BH₂N(CH₃)₂ adsorbate on Mo(111) by detailed balance with unit sticking on rev-vdW-DF2 (remark: this method missed its lab check on binding energies) → log10(kd/s⁻¹) for desorption at 200 °C -2.9, log10(kd/s⁻¹) for desorption at 300 °C 0.6, log10(kd/s⁻¹) for desorption at 400 °C 3.1
bond scission of adsorbed SiFN(CH₃)₂ that gives N(CH₃)₂* and SiF* on Si-terminated MoSi₂(112) with the tetragonal crystal structure by RPBE//rev-vdW-DF2 (remark: the surface itself rearranges) → energy barrier for the surface reaction from the adsorbed initial state 0.01 eV
α-Ga2O3 (R-3c), Ti on Ga's site by hybrid DFT (HSE06) (remark: this method missed its lab check on levels) → ZPL energy for hole capture by the 0 charge state 3.94 eV, dFC (hole capture, initial charge state 0) 1.11 eV, average phonon energy for hole capture in charge state 0 76 meV, Huang–Rhys factor S (lower bound, hole capture, q = 0) 14.6, crossing-point barrier for nonradiative multiphonon hole capture by the center in charge state 0 1.80 eV, emission peak energy for radiative hole capture in charge state 0 2.83 eV
a-InZnO (In:Zn = 2:1), O atom (bonded to 3 In and 1 Zn; 3.77 Å from the defect) at interstitial H (charge +1; as a hydroxyl; nearest metals Zn at 2.7 Å, In at 2.7 Å, In at 2.9 Å, Zn at 3.0 Å and In at 3.2 Å) by DFT (r2SCAN) (remark: not checked against measurements; a learned potential made the glass; without the cell's charged background, about 0.2 eV higher per unit of positive charge; with the core hole its sign may differ) → ΔEB(O 1s, initial state) with respect to the pristine-film O average -0.06 eV, initial-state contribution to the O 1s binding energy shift, referenced to the same atom with no defect present 0.07 eV
H₂ coadsorbed with acac on Ru(0001) (acac preadsorbed at 1.9 nm⁻²), 1.59 nm² cell, acac: acetylacetonate by RPBE//rev-vdW-DF2 (remark: the same calculation in rev-vdW-DF2 missed its lab check on clean surfaces; an adsorbed state may be short-lived) → adsorption energy (negative values indicate binding) -0.17 eV
silicon dangling bond with two Si neighbors and one O neighbor, near the interface between Si(001) and HfO₂, 0.6 Å into the Si from interface 2, the lower (001) face of Si against HfO2, total charge 0, reaction: Si• + H2 → Si-H + H by r2SCAN + harmonic transition-state theory (remark: one path at one site in one model; the released atom ends up bonded, not free; only H's modes are counted; no tunnelling; the same calculation in HSE06 missed its lab check) → factor by which the forward reaction is faster with hydrogen than with deuterium at 125 °C 5.3, factor by which the forward reaction is faster with hydrogen than with deuterium at 400 °C 3.0, KIE (kH/kD) of the reverse reaction at 125 °C 3.1, KIE (kH/kD) of the reverse reaction at 400 °C 2.0
Ir(111)-(2×2)-O (θ = 1/4, fcc sites), C atom (bonded to 3 H and N; C-N 1.45 Å; one of 2 alike) of intact adsorbed Ta(NMe2)5, surface concentration Γ = 0.98 nm⁻² by RPBE ΔSCF on r2SCAN+rVV10 geometries (remark: its lab check passed, but had no case like this; at best metastable, as a reacted form is lower) → C 1s core-level binding energy (CLBE, Fermi-level reference, aligned to one measured peak) 284.85 eV
the gas-phase dissociative electron attachment e⁻ + AsOCl2 → AsOCl⁻ + Cl by PBE0-D3(BJ)//ωB97X-D3(BJ) (remark: not checked against measurements) → thermodynamic threshold (T = 0 K) -0.31 eV
dried amorphous SiO₂ surface with strained, exposed Si and a free OH density of 1.4 nm⁻², C atom (in CH3AlCl; bonded to 3 H and Al) of reacted AlMe2Cl (split into CH3AlCl (on O) and CH3 (on Si)), surface concentration Γ = 0.69 nm⁻² by r2SCAN+rVV10 (remark: one small patch, and a learned potential made the glass; the surface is metastable, as it has a lower form; other products may be lower) → shortest C–H bond length 1.09 angstrom, C-H bond length (max) 1.10 angstrom, length of the C–Al bond 1.93 angstrom, Δz above the uppermost heavy atom of the adsorbate-free surface 1.9 angstrom
reaction CoI(CO)₃⁺(g) → CoI(CO)₂(g) + CO⁺(g) by ωB97M-V//ωB97X-D3(BJ) (remark: not checked against measurements; a ground state's spin is unsure) → dissociation energy at 0 K 6.79 eV
adsorbed layer of NH on Si-terminated C54-TiSi₂(111), 1.36 nm² of surface per periodic cell by rev-vdW-DF2 (remark: lies above a mixture of thinner and denser layers in rev-vdW-DF2) → work function at an adsorbate density of 6.6 nm⁻² 3.31 eV, average QTAIM (Bader) charge per adsorbate at 6.6 nm⁻² -1.47 e
hexagonal Lu₅Ge₃C (P6₃/mcm), DFT-r2SCAN optimised crystal structure by LAK → G/A (ballistic) across (0001) 0.413 ×10¹⁵ S/m², G/A (ballistic) across (101̄0) 0.173 ×10¹⁵ S/m², G/A (ballistic) across (112̄0) 0.172 ×10¹⁵ S/m², G/A (ballistic) across (101̄1) 0.336 ×10¹⁵ S/m²
gas-phase silylation reaction TiF₄ + Si₂Cl₆ → Ti(SiCl₃)F₃ + SiCl₃F by ωB97M-V//ωB97X-D3(BJ) (remark: not checked against measurements) → ΔH_rxn at 298 K 44.5 kJ/mol, ΔGr at 1 bar and 100 °C 35.1 kJ/mol, ΔGr at 1 bar and 200 °C 32.7 kJ/mol, ΔGr at 1 bar and 300 °C 30.4 kJ/mol, ΔGr at 1 bar and 400 °C 28.2 kJ/mol
AlMe3 adsorbed on hydroxylated hexagonal La2O3(0001), with 10.0 OH per nm², undissociated, 0.83 molecules/nm² by r2SCAN+rVV10 (remark: one of several forms of this termination; the surface is metastable, as it has a lower form; a bond of the surface opens) → minimum Al-O distance between adsorbate Al and surface O 1.80 angstrom, maximum adsorption-induced Al–C bond length change 0.084 angstrom
surface-fluorinated monoclinic ZrO₂(1̄11) (F coverage: 18.0 atoms/nm²), ligand transfer F* + Si(CH3)4 → CH3* + SiF(CH3)3, which hands CH3 to a top Zr atom (originally bonded to 5 F and 3 O), simulation cell with a 1.33 nm² cross-section parallel to the surface by r2SCAN+rVV10 (remark: this method missed its lab check on barriers; a higher saddle may lie on the way; a lower path may exist; other bonds change too; the starting site has a lower form; the surface is metastable, as it has a lower form) → activation energy from the adsorbed state 1.59 eV, transition-state energy relative to the separated reactants 1.19 eV, transition-state energy relative to the adsorbed products 1.00 eV
YNiC2 (Amm2), r2SCAN structure, axes a < b < c by HSE06 + Boltzmann transport with a constant relaxation time (remark: the same calculation in r2SCAN missed its lab check on Hall coefficients for a constant mean free path; the lattice has imaginary phonons at 295 K in one or more functionals; a component's sign depends on the scattering that is assumed; so anisotropic that a polycrystal's value can lie far from the mean) → ordinary RH at 295 K (H ∥ a, low-field limit, negative if electron-like) 40.0 ×10⁻¹⁰ m³/C, weak-field ordinary Hall coefficient at 295 K with the magnetic field along the b axis -1.05 ×10⁻¹⁰ m³/C, weak-field ordinary Hall constant at 295 K for a c-axis field (positive if hole-like) -0.056 ×10⁻¹⁰ m³/C, orientationally averaged weak-field ordinary Hall coefficient at 295 K 13.0 ×10⁻¹⁰ m³/C
hydroxylated wurtzite ZnO(0001) (5.6 bridging OH/nm²) with 0.9 OH/nm² exchanged for Cl, reaction OH(surface) + HCl(g) → Cl(surface) + H2O(g), simulation cell with a 1.08 nm² cross-section parallel to the surface by r2SCAN+rVV10 (remark: not checked against measurements; a rebuilt layer, which a real surface needn't reach; the polar slab has an unscreened field) → avg. reaction energy, zero to current coverage -1.19 eV
periodic bulk crystal of Cu₂O (Pn-3m), etch reaction 1/2 Cu2O(s) + CH3OH(g) → Cu(OCH3)(g) + 0.5 H2O(g) by rev-vdW-DF2//r2SCAN+rVV10 (remark: only r2SCAN+rVV10 has a lab check's verdict) → ΔE_overall per atom removed 2.74 eV
cubic silver (Fm3̄m), unsupported Ø 1.06 nm nanowire with [100] axial orientation, made, 21-atom repeat unit by RPBE on rescaled r2SCAN geometries (remark: this method missed its lab check on elements' work functions) → work function 3.93 eV
SiO2 on Si(110) (model 2), Si atom (bonded to 4 O at 1.60 to 1.63 Å; 4.6 Å into the amorphous SiO2 from the interface) in a stack by hybrid DFT (HSE06) (remark: one small model of the interface) → q_Si (IAO, ground state) 1.84 e
first intermediate in the aqueous cleavage of the Si-N bond of Si(NHSiH3)2(OH)-NHSiH3 (a cluster model of silicon nitride) by water (helped by H2PO4⁻), 3 further explicit waters, etchant at 1 mol/L, associative path; at this point: adduct by B3LYP-D4/C-PCM → Si–N(leaving group) distance 2.056 angstrom
insertion reaction AlF₃ + SiH₂ → Al(SiH₂F)F₂ in the gas phase by r2SCAN-D4//ωB97X-D3(BJ) → ΔH_rxn at 298 K -195.6 kJ/mol
TiN (100), bare, reaction Ru(tmm)(CO)3 → Ru(tmm)(CO)2* + CO* (Ru(tmm)(CO)3 = tricarbonyl(trimethylenemethane)ruthenium) at a full inhibitor layer of pyrrole (bound by pyrrole → C4H4N* + ½ H2; 3.9 per nm²), 1.78 nm² supercell, gas pressure 10 Pa by transition-state theory on rev-vdW-DF2//r2SCAN+rVV10 (remark: not checked against measurements; from a constrained structure, not a true saddle; its electronic state is in doubt; the inhibitors move aside, over an unknown barrier; with estimated vibrations) → activation energy for reaction out of the adsorbed state from the Arrhenius equation at 250 °C 2.07 eV, log10 of the surface reaction rate constant relative to the adsorbed state, k in s⁻¹, T = 250 °C -6.8, log10 of the forward rate per site in s⁻¹ at 250 °C, ignoring the reverse reaction -14.1
molecular O₂ at an interstitial site in a-InGaZnO₄ with a reduced density of 4.75 g/cm³, at a void-edge site hosting molecular O₂ (S = 1) at q = 0, neither O coordinated to a metal by DFT (r2SCAN) (remark: a learned potential made the glass; not checked against measurements, and a related check on crystals missed; one site in one model) → effective U of the defect 0.55 eV